Simulation summary

According to r2SCAN, a sheet of beta-MgCl2 (P-3m1) (1 layer) (remark: doubtful: it includes the strain energy of another functional's geometry) has a formation energy of -2.14 eV/atom.

According to optB88-vdW, ReRu3 (P63/mmc) (remark: doubtful: it includes the strain energy of another functional's geometry) has a formation energy of -0.06 eV/atom.